First-principles data

Compound & Space group & Method & Remark & Result & experimental value \\
\hline
Te4As3PSe2 & Cm & PET-OMAD-S+D3(BJ) (machine-learned potential) & - & G$_{H}$ 25.44 GPa; Hill-averaged Young's modulus 66.18 GPa; maximum zone-centre vibrational frequency of the computational cell 267.5 cm⁻¹; Poisson's ratio (Hill) 0.301 & - \\
Rb$_{6}$OPo$_{2}$ & P$\bar{3}$m1 & PBEsol & - & G$_{H}$ 8.56 GPa; Hill-averaged Young's modulus 21.45 GPa; single-crystal elastic constant C11 28.04 GPa; single-crystal elastic constant C12 7.38 GPa; single-crystal elastic constant C13 8.91 GPa & - \\
Cu$_{4}$In$_{3}$LaO$_{8}$ & R$\bar{3}$m & PET-OMAD-S (machine-learned potential) & - & G$_{H}$ 25.39 GPa; Hill-averaged Young's modulus 71.02 GPa; single-crystal elastic constant C11 136.8 GPa; single-crystal elastic constant C12 74.82 GPa; single-crystal elastic constant C13 108.3 GPa; single-crystal elastic constant C33 296.4 GPa & - \\
4H-SiC & P63mc & PBEsol & - & G$_{H}$ 186.1 GPa; Hill-averaged Young's modulus 436.6 GPa; single-crystal elastic constant C11 497.7 GPa; single-crystal elastic constant C12 114.3 GPa; single-crystal elastic constant C13 58.27 GPa & Young's modulus 434 GPa (4-layer polytype, ceramic, mixed 4H/6H, powder with 0.98 wt% O, 3.12 g/cm3), C11 502 GPa (hexagonal (4H, 6H), single crystal, one value given for both 4H and 6H), C12 95 GPa (hexagonal (4H, 6H), single crystal, one value given for both 4H and 6H), C13 56 GPa (hexagonal (4H, 6H), single crystal, one value given for both 4H and 6H); SiC (phase not stated): shear modulus 168 GPa (298 K) \\
ScTiAu2 & P4/mmm & PET-OMat-S (machine-learned potential) & - & G$_{H}$ 26.99 GPa; Hill-averaged Young's modulus 75.21 GPa; single-crystal elastic constant C11 130.8 GPa; single-crystal elastic constant C12 109.7 GPa; single-crystal elastic constant C13 110.2 GPa; single-crystal elastic constant C33 139.2 GPa & - \\
ZrIrBi & F-43m & PET-OMAD-S (machine-learned potential) & - & G$_{H}$ 42.22 GPa; Hill-averaged Young's modulus 114.4 GPa; single-crystal elastic constant C11 188.1 GPa; single-crystal elastic constant C12 103.2 GPa; single-crystal elastic constant C44 42.08 GPa; Poisson's ratio (Hill) 0.355 & - \\
Pt$_{3}$CaB$_{2}$ & P6/mmm & SevenNet-l3i5 (machine-learned potential) & - & G$_{H}$ 37.37 GPa; Hill-averaged Young's modulus 104.7 GPa; single-crystal elastic constant C11 248.3 GPa; single-crystal elastic constant C12 141.0 GPa; single-crystal elastic constant C13 137.8 GPa; single-crystal elastic constant C33 255.8 GPa & - \\
Sn$_{2}$S$_{5}$ & C2/m & PET-MAD-S 1.6 (machine-learned potential) & - & G$_{H}$ 10.49 GPa; Hill-averaged Young's modulus 25.47 GPa; Poisson's ratio (Hill) 0.214; speed of sound (longitudinal, polycrystalline) 2.931 km/s; transverse elastic wave velocity in the polycrystal 1.769 km/s; Debye temperature from elastic constants 191.4 K & - \\
Rh2CuAl & P4/mmm & PET-OMat-S (machine-learned potential) & - & G$_{H}$ 76.98 GPa; Hill-averaged Young's modulus 203.2 GPa; Poisson's ratio (Hill) 0.320; speed of sound (longitudinal, polycrystalline) 5.593 km/s; transverse elastic wave velocity in the polycrystal 2.879 km/s; Debye temperature from elastic constants 405.7 K & - \\
LiCuAl2Se4 & I-4 & PET-MAD-S 1.6 (machine-learned potential) & - & G$_{H}$ 24.63 GPa; Hill-averaged Young's modulus 63.69 GPa; single-crystal elastic constant C11 71.45 GPa; single-crystal elastic constant C12 38.74 GPa; single-crystal elastic constant C13 42.25 GPa; single-crystal elastic constant C33 72.86 GPa & - \\
Al$_{2}$SrH$_{2}$ & P$\bar{3}$m1 & PET-OMAD-S (machine-learned potential) & - & G$_{H}$ 34.72 GPa; Hill-averaged Young's modulus 81.73 GPa; single-crystal elastic constant C11 113.2 GPa; single-crystal elastic constant C12 34.29 GPa; single-crystal elastic constant C13 20.12 GPa; single-crystal elastic constant C33 45.83 GPa & - \\
Zn$_{4}$WTi & P4/mmm & MACE-MPA-0 (machine-learned potential) & doubtful: it relaxed to a cell whose proportions differ from the given one's by over 8% & G$_{H}$ 55.10 GPa; Hill-averaged Young's modulus 145.8 GPa; single-crystal elastic constant C11 211.9 GPa; single-crystal elastic constant C12 113.2 GPa; single-crystal elastic constant C13 117.2 GPa; single-crystal elastic constant C33 143.2 GPa & - \\
beta-cristobalite SiO$_{2}$ & I$\bar{4}$2d & PET-OMAD-S (machine-learned potential) & - & G$_{H}$ 29.60 GPa; Hill-averaged Young's modulus 61.65 GPa; energy relative to the P41212 phase -2.70 meV per atom; Poisson's ratio (Hill) 0.042; speed of sound (longitudinal, polycrystalline) 5.331 km/s; transverse elastic wave velocity in the polycrystal 3.687 km/s & SiO2 (amorphous): Poisson's ratio 0.17, longitudinal speed of sound 5.95 km/s, transverse speed of sound 3.76 km/s; SiO2 (amorphous, glass): shear modulus 31 GPa; SiO2 (amorphous, silica glass): Young's modulus 69 GPa (fibre) \\
RuFe$_{2}$Mn & I4/mmm & MACE-MPA-0 (machine-learned potential) & - & G$_{H}$ 100.8 GPa; Hill-averaged Young's modulus 245.9 GPa; single-crystal elastic constant C11 226.4 GPa; single-crystal elastic constant C12 95.00 GPa; single-crystal elastic constant C13 107.2 GPa; single-crystal elastic constant C33 248.0 GPa & - \\
NaBa2AgBr6 & R3 & PBEsol & - & G$_{H}$ 4.54 GPa; Hill-averaged Young's modulus 12.59 GPa; single-crystal elastic constant C11 29.73 GPa; single-crystal elastic constant C12 21.18 GPa; single-crystal elastic constant C13 15.39 GPa; single-crystal elastic constant C33 17.15 GPa & - \\
ZnZrHf$_{3}$Mg & I4/mmm & PET-OMat-S (machine-learned potential) & - & G$_{H}$ 31.86 GPa; Hill-averaged Young's modulus 83.04 GPa; maximum zone-centre vibrational frequency of the computational cell 223.9 cm⁻¹; energy of mixing ΔE$_{mix}$ (reference states: MgZr$_{4}$Zn and MgHf$_{4}$Zn, both in space group P4/mmm) 5.645 meV per atom; Poisson's ratio (Hill) 0.303; speed of sound (longitudinal, polycrystalline) 3.501 km/s & - \\
Cd$_{2}$SrRb$_{2}$S$_{4}$ & C2/m & PET-OMAD-S (machine-learned potential) & - & G$_{H}$ 13.76 GPa; Hill-averaged Young's modulus 34.95 GPa; Poisson's ratio (Hill) 0.270; speed of sound (longitudinal, polycrystalline) 3.284 km/s; transverse elastic wave velocity in the polycrystal 1.844 km/s; Debye temperature from elastic constants 201.5 K & - \\
Zn$_{7}$MgSSe$_{7}$ & P3m1 & PET-OMAD-S (machine-learned potential) & - & G$_{H}$ 26.11 GPa; Hill-averaged Young's modulus 68.71 GPa; single-crystal elastic constant C11 100.3 GPa; single-crystal elastic constant C12 47.75 GPa; single-crystal elastic constant C13 36.67 GPa; single-crystal elastic constant C33 117.4 GPa & - \\
Zn$_{4}$Ti$_{2}$La & I4/mmm & PET-OMat-S (machine-learned potential) & - & G$_{H}$ 40.23 GPa; Hill-averaged Young's modulus 102.1 GPa; single-crystal elastic constant C11 135.3 GPa; single-crystal elastic constant C12 60.59 GPa; single-crystal elastic constant C13 38.07 GPa; single-crystal elastic constant C33 121.5 GPa & - \\
YSc2In3Se6 & C2/m & MACE-MPA-0 (machine-learned potential) & - & G$_{H}$ 23.10 GPa; Hill-averaged Young's modulus 56.43 GPa; maximum zone-centre vibrational frequency of the computational cell 241.8 cm⁻¹; energy of mixing ΔE$_{mix}$ (reference states: ScInSe$_{2}$ and YInSe$_{2}$, both in space group R$\bar{3}$m) 5.458 meV per atom; Poisson's ratio (Hill) 0.222; speed of sound (longitudinal, polycrystalline) 3.551 km/s & - \\
AgPdY$_{2}$ & Fm$\bar{3}$m & MACE-MPA-0 (machine-learned potential) & - & G$_{H}$ 28.60 GPa; Hill-averaged Young's modulus 75.69 GPa; single-crystal elastic constant C11 110.2 GPa; single-crystal elastic constant C12 51.87 GPa; single-crystal elastic constant C44 28.25 GPa; Poisson's ratio (Hill) 0.323 & - \\
AuScS2 & R-3m & MACE-MPA-0 (machine-learned potential) & - & G$_{H}$ 24.63 GPa; Hill-averaged Young's modulus 66.37 GPa; single-crystal elastic constant C11 81.24 GPa; single-crystal elastic constant C12 36.27 GPa; single-crystal elastic constant C13 66.29 GPa; single-crystal elastic constant C33 275.2 GPa & - \\
Co$_{2}$AsPO$_{8}$ & P$\bar{1}$ & rVV10 & - & G$_{H}$ 55.42 GPa; Hill-averaged Young's modulus 136.2 GPa; maximum zone-centre vibrational frequency of the computational cell 681.5 cm⁻¹; energy of mixing ΔE$_{mix}$ (reference states: CoAsO$_{4}$ and CoPO$_{4}$, both in space group C2/m) 5.698 meV per atom; Poisson's ratio (Hill) 0.229 & - \\
ordered CdS$_{0.25}$Te$_{0.25}$Se$_{0.5}$ & No. 7 & SevenNet-l3i5 (machine-learned potential) & - & G$_{H}$ 13.09 GPa; Hill-averaged Young's modulus 35.74 GPa; maximum zone-centre vibrational frequency of the computational cell 241.8 cm⁻¹; energy of mixing ΔE$_{mix}$ (reference states: Cd$_{4}$SSe$_{3}$ and Cd$_{4}$STe$_{3}$, both in space group Pmn21) 4.872 meV per atom; Poisson's ratio (Hill) 0.365; speed of sound (longitudinal, polycrystalline) 3.429 km/s & - \\